## the reaction Ir(EtCp)(chd)* → Ir(EtCp)* + chd* on Ir(111) precovered with 5.6 NH per nm², 1.61 nm² cell, chd: 1,3-cyclohexadiene
RPBE//rev-vdW-DF2 results
remark: the layer rearranges into a lower form than its reference; the surface itself rearranges; counts from the reactant's rearranged layer; the top may be too high, as its layer is in a higher form than the reactant's; the search may have missed a lower arrangement of the layer; DFT didn't follow the whole path; the reactant is unbound in this method, so this means little
E<sub>TS</sub> − E<sub>IS</sub>, with the adsorbed reactant as initial state: 2.58 eV

## reaction Rh(cod)(Cp)* → Rh(Cp)* + cod* on Rh(111) precovered with 7.6 O per nm², 1.57 nm² cell, cod: 1,5-cyclooctadiene
rev-vdW-DF2 results
remark: this method missed its lab check on clean surfaces' barriers; the layer rearranges into a higher form than its reference, and a lower one may exist; the layer has a lower arrangement that the search missed; the saddle has no imaginary mode on a rigid slab; the search may have missed a lower arrangement of the layer; DFT didn't follow the whole path
E<sub>TS</sub> − E<sub>IS</sub>, with the adsorbed reactant as initial state: 1.94 eV